monoclinic hafnium(IV) oxide (space group P21/c), niobium-on-hafnium substitution complexed with an yttrium-on-hafnium substitution (Nb_Hf–Y_Hf), charge -1, spin 1/2, about C1 symmetry, nucleus: Hf with 7 O at 2.04 to 2.24 Å, 3.4 Å from the atom with the most spin by DD-PBE0 on HSE06 geometries (remark: hardly checked against measurements for such a metal; the isotropic part lacks core polarization) -> ¹⁷⁷Hf Fermi contact hyperfine interaction 18.0 MHz, ¹⁷⁷Hf anisotropic hyperfine parameter b (A∥ = a + 2b) 0.39 MHz